Simulation summary

formula  space group  method  result
V3Fe4Al  #47  DFT-r2SCAN  local magnetic moment on Al -0.06 μ_B
TaCo  #194  DFT-r2SCAN  local magnetic moment on Co 0.35 μ_B
Mn3Zn  #123  DFT-r2SCAN  local magnetic moment on Zn -0.08 μ_B
Ca2MgPuO6  #14  DFT-r2SCAN  local magnetic moment on Pu 2.02 μ_B
KCoAu3(CN)6  #149  DFT-r2SCAN  local magnetic moment on Co 2.62 μ_B
BaCa2MgPt  P4/mmm  DFT-r2SCAN  local magnetic moment on Ba 0.20 μ_B; local magnetic moment on Pt 0.10 μ_B
Ca3Hg  #62  DFT-r2SCAN  local magnetic moment on Hg -0.11 μ_B
Rb2VO(P2O7)  P212121  r²SCAN+U  local magnetic moment on V 0.71 μ_B
Li2CoCr2O6  C2/m  r²SCAN+U  local magnetic moment on Co 0.04 μ_B; local magnetic moment on Cr 2.11 μ_B
KNpVO6  #5  DFT-r2SCAN  local magnetic moment on Np 0.80 μ_B
FeNi12Sb3  P4/mmm  DFT-r2SCAN  local magnetic moment on Fe 3.24 μ_B
Heusler Ni2MnGe  -  DFT-r2SCAN  local magnetic moment on Ni 0.31 μ_B; local magnetic moment on Mn 3.68 μ_B
NaLi2PdCl6  #1  DFT-r2SCAN  local magnetic moment on Pd 0.55 μ_B
Co4RhPt  Cmcm  DFT-r2SCAN  local magnetic moment on Rh 0.87 μ_B; local magnetic moment on Pt 0.41 μ_B
TiRhIrGa  F-43m  DFT-r2SCAN  local magnetic moment on Ti 0.14 μ_B; local magnetic moment on Rh 0.49 μ_B; local magnetic moment on Ir 0.24 μ_B
LaPuBr6  R-3  r²SCAN+rVV10  local magnetic moment on Pu 4.80 μ_B
TiNi4Ir  #12  DFT-r2SCAN  local magnetic moment on Ti -0.06 μ_B; local magnetic moment on Ir 0.17 μ_B
C13H13CuN3O3  #4  r²SCAN+rVV10  local magnetic moment on Cu 0.63 μ_B
Li6FeO6  #148  r²SCAN+U  local magnetic moment on Fe 2.64 μ_B; local magnetic moment on O 0.16 μ_B
Gd7CoI12  #1  r²SCAN+rVV10  local magnetic moment on Co -0.96 μ_B
MnAlIrO6  P-31c  r²SCAN+U  local magnetic moment on Mn 2.95 μ_B; local magnetic moment on Ir -0.82 μ_B; local magnetic moment on O -0.18 μ_B
Gd4U2O11  #5  r²SCAN+U  local magnetic moment on U 0.90 μ_B
Na3Eu3GaSb4  #186  r²SCAN+rVV10  local magnetic moment on Eu 6.90 μ_B
CaGe2NbO7  #5  DFT-r2SCAN  local magnetic moment on Nb 0.47 μ_B